First-principles data

Ba4SSe3 [Pmmm], Te substituting for S, 1 in 4
functional: DFT-LDA
calculated width of the largest electronic gap close to E_F: 1.889 eV
calculated energy separation between the highest filled and lowest empty states: 1.889 eV

ScGa4AlN6 [P3m1], neutral Sc-on-Ga antisite (site 1 of 4), 36-atom cell
functional: DD-RSH-CAM
calculated width of the largest electronic gap close to E_F: 4.164 eV
calculated energy separation between the highest filled and lowest empty states: 4.164 eV

NbMo₃C₂N₂ [P6̄m2, #187], V_Mo⁰ (next to 3 C and 3 N), relative to the pure elements, supercell of 32 atoms
functional: optPBE-vdW
remark: doubtful: it includes the strain energy of another functional's geometry
formation enthalpy: 3.41 eV

NbNi₄ (001) [Imma, #74], film 6.1 angstroms in thickness
functional: MACE-MPA-0 (machine-learned potential)
surface energy γ: 2.08 J m-2

Ti₅Ta₃N₄ [P4mm, #99], Cl_N (site 4 of 4), 1/16 substitution
functional: SOGGA
remark: doubtful: it includes the strain energy of another functional's geometry
energy of substitution: 4.62 eV

AuAg₄In [C2/m, #12]
functional: PET-OMat-S (machine-learned potential)
bulk modulus B_0: 89 GPa

La₄PdNi (101) [P4/mcc, #124], film 9.5 angstroms in thickness
functional: MACE-MPA-0 (machine-learned potential)
surface energy γ: 0.61 J m-2

Ca₂CdI₆ [P3̄1m, #162], 2D sheet, 2 monolayers
functional: DFT-LDA
remark: doubtful
m_e*: 0.65 m_0

SbS [P3̄m1, #164]
functional: M05-2X
calculated width of the largest electronic gap close to E_F: 1.475 eV
calculated energy separation between the highest filled and lowest empty states: 1.475 eV

BaI₄ (100) [P1̄, #2], film 17.2 angstroms in thickness
functional: optB88-vdW
remark: doubtful: it includes the strain energy of another functional's geometry
surface energy γ: 0.28 J m-2

La₂Sr₂Zn [Fmmm, #69]
functional: DFT (PBEsol)
density of electronic states g(E) within roughly 0.4 eV on either side of the Fermi level: 1.330 states/eV per atom

NbMnRu₂ [P4/mmm, #123]
functional: PBEsol+DMFT
largest screened d-shell local moment in the paramagnetic phase: 3.480 Bohr magnetons
maximum instantaneous local moment of a d shell: 3.672 Bohr magnetons

ordered W₀.₅Mo₀.₅SSe [Pmc2₁, #26], 2D sheet, 1 ML
functional: DFT-LDA
electron affinity: 4.16 eV

La₉CoNi₂Bi₃ [P3̄m1, #164]
functional: DFT (r2SCAN)
formation enthalpy: -0.54 eV atom⁻¹

Al₃As₂Sb [Pm, #6], V_As⁰ (site 3 of 4), 48 atoms per supercell
functional: mTASK
calculated width of the largest electronic gap close to E_F: 0.574 eV
calculated energy separation between the highest filled and lowest empty states: 0.574 eV

ScCoPt₂ [P4/mmm, #123]
functional: MACE-MPA-0 (machine-learned potential)
mean atomic volume: 15.2 Å³ per atom

RbAgHgSe₂ (010) [C2/m, #12], film 8.8 angstroms in thickness
functional: DFT (r2SCAN)
calculated smallest direct gap: 1.574 eV

Fe₃Pt₂ (101) [I4/mmm, #139], film 7.9 angstroms in thickness
functional: TM
WF: 4.69 eV

Rh₇Ni₂ (101̄0) [P3̄1m, #162], film 7.9 angstroms in thickness
functional: DFT (PBEsol)
density of electronic states g(E) within roughly 0.2 eV on either side of the Fermi level: 1.782 states/eV per atom
near-E_F spin polarization: -4.06 %
maximum local spin moment: 0.458 Bohr magnetons

ordered K₀.₅Na₀.₅RuO₃ (001) [C2/c, #15], film 13.7 angstroms in thickness
functional: BEEF-vdW
remark: not the ground state
net magnetization: 0.10 μ_B/atom

Y₄Ni₃RuGa [Cm, #8]
functional: hybrid DFT (HSE06)
remark: doubtful: it includes the strain energy of another functional's geometry
formation enthalpy: -0.51 eV atom⁻¹

NbTe₄ (niobium tetratelluride) [C2/c, #15], Rh_Nb, 1/6 substitution
functional: DFT (r2SCAN)
calculated energy separation between the highest filled and lowest empty states: 0.000 eV

LaAg₂SnGe (100) [I4mm, #107], film 4.4 angstroms in thickness
functional: PET-OMAD-S (machine-learned potential)
surface energy γ: 0.96 J m-2

VWAsP (100) [Pmn2₁, #31], film 9.8 angstroms in thickness
functional: hybrid DFT (HSE06)
WF: 4.54 eV